Q: What does r²SCAN give for Ni30OsSi9 [C2/m]?
A: The crystallographic density Dx is 8.66 g cm⁻³ and the cohesive energy is 5.09 eV atom⁻¹.

Task: estimate the r²SCAN result for Li4MgZr3N6 [R-3m].
Answer: crystallographic density Dx 4.63 g cm⁻³, E_hull (compound itself excluded from the hull) 6 meV/atom and cohesive energy 5.24 eV atom⁻¹

Task: estimate the r2SCAN+rVV10 result for MgSn2Sb2 [Cmc21].
Answer: crystallographic density Dx 5.89 g cm⁻³, E_hull (compound itself excluded from the hull) 140 meV/atom, cohesive energy 2.90 eV atom⁻¹ and D(EF) 0.21 per eV per atom

Task: estimate the r²SCAN result for KMn5Ge3 [Cmcm].
Answer: crystallographic density Dx 5.09 g cm⁻³, E_hull (compound itself excluded from the hull) 29 meV/atom, cohesive energy 3.35 eV atom⁻¹ and D(EF) 0.40 per eV per atom

Task: estimate the r²SCAN result for LiScTe2 [R-3m].
Answer: crystallographic density Dx 4.86 g cm⁻³, E_hull (compound itself excluded from the hull) 16 meV/atom and cohesive energy 3.92 eV atom⁻¹

Task: estimate the r²SCAN result for Ti3WC4 [Cmmm].
Answer: crystallographic density Dx 7.70 g cm⁻³, E_hull (compound itself excluded from the hull) 23 meV/atom, cohesive energy 7.34 eV atom⁻¹ and D(EF) 0.32 per eV per atom

Task: estimate the r²SCAN result for NaIrCdH6 [F-43m].
Answer: crystallographic density Dx 6.61 g cm⁻³ and cohesive energy 2.85 eV atom⁻¹

Q: What does r2SCAN+rVV10 give for Li2NbO3 [Immm]?
A: The crystallographic density Dx is 4.73 g cm⁻³, the E_hull (compound itself excluded from the hull) is 81 meV/atom, the cohesive energy is 5.67 eV atom⁻¹ and the D(EF) is 0.22 per eV per atom.

Q: What does r²SCAN give for langasite-type La3Ga5HfO14?
A: The crystallographic density Dx is 6.30 g cm⁻³, the E_hull (compound itself excluded from the hull) is 2 meV/atom and the cohesive energy is 6.02 eV atom⁻¹.

Q: What does r2SCAN+rVV10 give for Sr5Bi3O [I4/mcm]?
A: The crystallographic density Dx is 6.03 g cm⁻³, the E_hull (compound itself excluded from the hull) is 16 meV/atom and the cohesive energy is 3.81 eV atom⁻¹.

Task: estimate the r²SCAN result for stannite-type Cu2HgGeTe4.
Answer: crystallographic density Dx 6.59 g cm⁻³, E_hull (compound itself excluded from the hull) 1 meV/atom, cohesive energy 2.80 eV atom⁻¹ and D(EF) 0.03 per eV per atom
When it is measured, the density is 6.783 g/cm³ (stannite, 300 K, X-ray).

Q: What does r2SCAN+rVV10 give for scheelite-type SrMoO4 [I4_1/a]?
A: The crystallographic density Dx is 4.77 g cm⁻³, the E_hull (compound itself excluded from the hull) is -247 meV/atom and the cohesive energy is 6.03 eV atom⁻¹.
In experiments on SrMoO4 (I41/a), the density is 4.662 g/cm³ (298 K).

Q: What does r²SCAN give for TiPtAl [Pnma]?
A: The crystallographic density Dx is 9.35 g cm⁻³, the cohesive energy is 5.61 eV atom⁻¹ and the D(EF) is 0.744 per eV per atom.

Q: What does r²SCAN give for Li2Mg5N4 [I-42m]?
A: The crystallographic density Dx is 2.57 g cm⁻³, the E_hull (compound itself excluded from the hull) is 74 meV/atom and the cohesive energy is 3.58 eV atom⁻¹.

Q: What does r²SCAN give for Ni8Ir15Au4 [C2/m]?
A: The crystallographic density Dx is 18.48 g cm⁻³, the E_hull (compound itself excluded from the hull) is 73 meV/atom, the cohesive energy is 5.78 eV atom⁻¹ and the D(EF) is 0.93 per eV per atom.

Task: estimate the r²SCAN result for Pd2CuAg [Fm-3m].
Answer: crystallographic density Dx 10.80 g cm⁻³, E_hull (compound itself excluded from the hull) 80 meV/atom, cohesive energy 3.76 eV atom⁻¹ and D(EF) 0.34 per eV per atom

Q: What does r²SCAN give for TaO(PO4) [Cmcm]?
A: The crystallographic density Dx is 4.67 g cm⁻³, the E_hull (compound itself excluded from the hull) is -176 meV/atom and the cohesive energy is 6.43 eV atom⁻¹.

Q: What does r²SCAN give for Li15GdCO7 [Cm]?
A: The crystallographic density Dx is 2.86 g cm⁻³, the E_hull (compound itself excluded from the hull) is 194 meV/atom and the cohesive energy is 3.87 eV atom⁻¹.

Q: What does r²SCAN give for Sc4AsSe3 [I4/mmm]?
A: The crystallographic density Dx is 5.00 g cm⁻³, the E_hull (compound itself excluded from the hull) is 11 meV/atom, the cohesive energy is 5.11 eV atom⁻¹ and the D(EF) is 0.45 per eV per atom.

Q: What does r2SCAN+rVV10 give for GaOF [Pnma]?
A: The crystallographic density Dx is 5.17 g cm⁻³, the E_hull (compound itself excluded from the hull) is 27 meV/atom and the cohesive energy is 4.73 eV atom⁻¹.

Q: What does r²SCAN give for Sr2ZrTi2O8 [C2]?
A: The crystallographic density Dx is 4.97 g cm⁻³ and the cohesive energy is 6.63 eV atom⁻¹.

Q: What does r2SCAN+rVV10 give for W3Zn5Al10 [P321]?
A: The crystallographic density Dx is 7.09 g cm⁻³, the E_hull (compound itself excluded from the hull) is 102 meV/atom, the cohesive energy is 3.98 eV atom⁻¹ and the D(EF) is 0.38 per eV per atom.

Q: What does r²SCAN give for Zr6C5As2 [P-3m1]?
A: The crystallographic density Dx is 6.56 g cm⁻³, the E_hull (compound itself excluded from the hull) is 130 meV/atom, the cohesive energy is 6.89 eV atom⁻¹ and the D(EF) is 0.25 per eV per atom.

Q: What does r²SCAN give for GaVO4 [Cmcm]?
A: The crystallographic density Dx is 4.46 g cm⁻³, the E_hull (compound itself excluded from the hull) is -15 meV/atom and the cohesive energy is 5.48 eV atom⁻¹.